{"formula": "amorphous Ga-Zn oxide (Ga:Zn = 1:5)", "case": "Zn atom (neighbours O at 1.91, 2.01 and 2.13 Å; H at 1.63 Å; nearest metal Zn at 2.69 Å; 1.63 Å from the defect) at an O vacancy holding one H (charge -1; as H on metal; the missing O was bonded to 1 Ga and 2 Zn; nearest metals Ga at 1.5 Å, Zn at 1.5 Å, Zn at 1.9 Å, Zn at 3.1 Å and Zn at 3.2 Å)", "xc": "r²SCAN", "remark": "not checked against measurements; a learned potential made the glass; it may ionize in a larger cell; metals trap two of the electrons, and in HSE06 such forms are almost never as stable as charge +1; without the cell's charged background, about 0.2 eV higher per unit of positive charge; with the core hole its sign may differ", "Zn 1s binding energy shift without final-state effects, relative to the Zn average in the defect-free film [eV]": 0.21, "initial-state Zn 1s core-level binding energy shift relative to the same atom in the defect-free structure [eV]": 0.36}
{"formula": "amorphous In-Zn mixed oxide with a molar In-to-Zn ratio of 1:5", "case": "Zn atom (bonded to 4 O; 3.94 Å from the defect) at an O vacancy holding two H (charge +2; as one H on metal and a hydroxyl; the missing O was bonded to 4 Zn; nearest metals Zn at 1.9 Å, Zn at 2.0 Å, Zn at 2.2 Å, Zn at 2.4 Å and Zn at 2.7 Å)", "xc": "r²SCAN", "remark": "not checked against measurements; a learned potential made the glass; without the cell's charged background, about 0.2 eV higher per unit of positive charge; with the core hole its sign may differ", "Zn 1s binding energy shift without final-state effects, relative to the Zn average in the defect-free film [eV]": 0.42, "initial-state Zn 1s core-level binding energy shift relative to the same atom in the defect-free structure [eV]": 0.06}
{"formula": "amorphous In-Zn oxide (In:Zn = 1:2)", "case": "Zn atom (bonded to 4 O; 3.73 Å from the defect) at an O vacancy (charge +2; the missing O was bonded to 2 In and 2 Zn; nearest metals Zn at 2.2 Å, In at 2.5 Å, Zn at 2.6 Å, In at 2.6 Å and Zn at 3.3 Å)", "xc": "r²SCAN", "remark": "not checked against measurements; a learned potential made the glass; without the cell's charged background, about 0.2 eV higher per unit of positive charge; with the core hole its sign may differ", "Zn 1s binding energy shift without final-state effects, relative to the Zn average in the defect-free film [eV]": 0.07, "initial-state Zn 1s core-level binding energy shift relative to the same atom in the defect-free structure [eV]": -0.01}
{"formula": "amorphous In-Zn oxide (In:Zn = 1:3)", "case": "Zn atom (bonded to 4 O; 3.99 Å from the defect) (the higher in shift of 2 such) at an O vacancy with one H 3.9 Å away (charge -1; as H on metal; the missing O was bonded to 1 In and 3 Zn; the metals nearest to the vacant site are Zn at 1.5 Å, Zn at 1.7 Å, Zn at 1.8 Å, Zn at 2.6 Å and Zn at 2.9 Å)", "xc": "r²SCAN", "remark": "not checked against measurements; a learned potential made the glass; metals trap two of the electrons, and in HSE06 such forms are almost never as stable as charge +1; without the cell's charged background, about 0.2 eV higher per unit of positive charge; with the core hole its sign may differ", "Zn 1s binding energy shift without final-state effects, relative to the Zn average in the defect-free film [eV]": -0.11, "initial-state Zn 1s core-level binding energy shift relative to the same atom in the defect-free structure [eV]": 0.01}